Computed values

nitrogen interstitial in an amorphous Al2O3 capacitor stack with Mo(110) electrodes, interface #1, 1.3 Å from the electrode's outermost atomic layer, 8.9×10¹³/cm² by LAK (remark: one site in one model; unstable Bader basins) -> number of Bader electrons that the electrode gains from the defect -1.07, Bader charge of the N atom -2.02 e
H_i in a supercell of amorphous HfO2 between Ti3AlC(001) electrode slabs, interface #1, 0.9 Å from the electrode's outermost atomic layer, 7.2×10¹³/cm² by DFT-HSE06 (remark: one site in one model; run without spin) -> number of Bader electrons that the electrode gains from the defect -0.70, Bader charge of the H atom -0.81 e